With r2SCAN, we obtain for monoclinic La₂Ni₂SnSiN₂ (P2₁/m) (2 + 2 superlattice) a mean distance from Si to its nearest neighbour of 1.743 Å and a mean distance from Sn to its nearest neighbour of 2.229 Å.

Calculations on monoclinic SnSi₄C (Cm) with r2SCAN yield a mean distance from Si to its nearest neighbour of 2.152 Å.